PET-OMat-S (machine-learned potential) gives RhCo6Ni (#6) (remark: without LO-TO splitting) a maximum zone-center phonon frequency (no LO-TO splitting) of 273 cm^-1. PET-MAD-S 1.6 (machine-learned potential) gives Li4Cd2CS2 (#123) (remark: without LO-TO splitting) a maximum zone-center phonon frequency (no LO-TO splitting) of 490 cm^-1.